First-principles data

At the r²SCAN on HSE06 geometries level, the Si_i defect in α-quartz silica in P3221 (charge +1, spin 1/2, about C1 symmetry, nucleus: O with 2 Si at 1.61 to 1.63 Å, 1.61 Å from the atom with the most spin) (remark: the state is in doubt) shows a ¹⁷O quadrupole coupling constant of -4.10 MHz and a Voronoi spin population of the atom of 0.071 electrons.